Computed values

Q: What does r²SCAN give for rubidium manganese iodide (Rb2MnI6) in Fm-3m, cubic?
A: The magnetic moment per atom is 0.3 μB/atom.